* monoclinic In2SiGeO7 [P2_1, #4]: LMBJ electron band mass 0.41 m_0
* trigonal Be2LiNaP2 [P-3m1, #164]: optB86b-vdW electron band mass 0.41 m_0
* KScTe2 [P-3m1]: GGA-PBEsol electron band mass 0.65 m_0
* CaAl2S4 [I422]: revTPSS electron band mass 0.50 m_0
* ScAlPAs [Cm]: LDA electron band mass 1.77 m_0
* Li5AgIn2Al4Se12 [I-4]: GGA-PBEsol electron band mass 0.23 m_0
* KHCl2 [I4/mcm]: GGA-PBEsol electron band mass 0.42 m_0
* tetragonal ScLu3S4F4 [I4mm, #107]: r²SCAN electron band mass 0.45 m_0
* tetragonal SnCs2Cl4I2 [I4/mmm, #139]: r²SCAN electron band mass 0.45 m_0
* monoclinic Ba6Se3Te2S [C2/m, #12]: WC (remark: doubtful) electron band mass 0.35 m_0
* cubic AuRbCsI [F-43m, #216]: GGA-PBEsol electron band mass 0.38 m_0
* orthorhombic SrCaMgPBi [Cmc2_1, #36]: GGA-PBEsol electron band mass 0.29 m_0
* monoclinic Sn4S5O [Cm, #8]: rVV10 electron band mass 0.86 m_0
* orthorhombic Hg2Mg2STe3 [Pmm2, #25]: r2SCAN+D4+SOC electron band mass 0.11 m_0
* triclinic GaAg2BTeSe3 [P1, #1]: PBEsol+D3 electron band mass 0.13 m_0
* monoclinic Zn2SrRbKSe4 [Cm, #8]: r²SCAN electron band mass 0.25 m_0